At the transition-state theory on optB88-vdW//r²SCAN+rVV10 level, the reaction HfCl4 → HfCl3* + Cl* on clean CoSi2(111) whose top three atomic planes are Si, Co and Si, in that order (10 Pa gas pressure, 1.10 nm² cell) (remark: r2SCAN+rVV10 missed its lab check on sticking probabilities; a higher saddle may lie on the way; an unconfirmed saddle; the product can fall back, so it assumes a further step that takes 1 s; with estimated vibrations) shows a log10 of net reaction events per site per second at 150 °C, disregarding competing reactions of -2.6, a log10 of net reaction events per site per second at 250 °C, disregarding competing reactions of -4.6, a log10 of net reaction events per site per second at 350 °C, disregarding competing reactions of -5.9 and a log10 of net reaction events per site per second at 450 °C, disregarding competing reactions of -6.9.
At the LAK ΔSCF on r²SCAN geometries level, a metal with a share of the trapped electrons at an O vacancy (charge 0) in amorphous mixed oxide of indium, gallium and zinc in the atomic proportions 5:1:6 (remark: not checked against measurements; a learned potential made the glass; some sites may ionize in a larger cell; some sites include a lasting rearrangement of the glass) shows an In 3d BE shift vs. the defect-free film's In mean (highest of 15 sites occupied by In) of 0.16 eV, an In 3d ΔBE spread (1σ over the 15 selected sites that are In) of 0.28 eV, a site-averaged In 3d CLS in 3-fold oxygen coordination (8 sites, site BE minus mean In BE in the defect-free film) of -0.29 eV and a site-averaged In 3d CLS in 4-fold oxygen coordination (6 sites, site BE minus mean In BE in the defect-free film) of -0.36 eV.
According to HSE06-D3//r²SCAN+rVV10, pyridine adsorbed on fluorinated monoclinic HfO2(001), with 7.6 bridging F per nm² (molecularly adsorbed at 0.95 per nm²) (remark: not checked against measurements; one of several forms of this termination; the surface is metastable, as it has a lower form) has an E_ad (negative values indicate attraction to the surface) of -1.60 eV.
According to PBEsol + Boltzmann transport with a constant mean free path, NbO (Pm-3m) (r2SCAN structure) (remark: not checked against measurements) has a transverse orbital magnetoresistance Δρ/ρ at Bλ = 100 T nm (averaged over three axes) of 1.2 %, a transverse orbital magnetoresistance Δρ/ρ at Bλ = 1000 T nm (averaged over three axes) of 33 %, an orbital contribution to the longitudinal magnetoresistance at Bλ = 100 T nm, averaged over x, y and z of 0.61 % and an orbital contribution to the longitudinal magnetoresistance at Bλ = 1000 T nm, averaged over x, y and z of 19 %.
According to r²SCAN+rVV10, a neutral Sn atom on Si's site in H-covered 4H-SiC(0001) (0.98 nm² cell) (remark: this method missed its lab check) has a segregation energy from the fifth atomic layer to the top atomic layer (negative if favourable) of -0.64 eV and an E_seg (atomic layer 5 → 3, negative if favorable) of -0.16 eV.
At the ωB97M-V//PBE0-D3(BJ) level, the gas-phase reaction SiH2Br2 + HF → SiHFBr2 + H2 (remark: not checked against measurements; the barrier from the reactants' complex may be much higher) shows a one-step activation enthalpy at 298 K relative to the separated reactants of 125.1 kJ mol⁻¹, a Gibbs free energy of activation at 298 K and 1 bar (one step, relative to separated reactants) of 164 kJ mol⁻¹, a Gibbs free energy of activation at 500 K and 1 bar (one step, relative to separated reactants) of 191 kJ mol⁻¹ and a Gibbs free energy of activation at 700 K and 1 bar (one step, relative to separated reactants) of 219 kJ mol⁻¹.
According to harmonic transition-state theory on r²SCAN+rVV10//rev-vdW-DF2, the step in which adsorbed CH3CH2OH and adsorbed F react to give adsorbed CH3CH2O and adsorbed HF on W(110) (remark: the same calculation in rev-vdW-DF2 missed its lab check on barriers) has a log₁₀(k_−1/s⁻¹), reverse step, per site with θ = 1 for each reacting adsorbate, T = 300 °C of 9.9.
At the PBEsol ΔSCF on r²SCAN+rVV10 geometries level, a Cl atom (bonded to Hf; Cl-Hf 2.40 Å; one of 2 alike) of intact adsorbed HfCl4 on amorphous SiO2 with 4.1 Si-CH3 per nm² (coverage 0.69 per nm²) (remark: its lab check passed, but had no case like this; one small patch, and a learned potential made the glass; at best metastable, as a reacted form is lower) shows a Cl 2p3/2 BE (vs. E_vac of the adsorbate-free surface, one-point calibration to experiment) of 203.21 eV.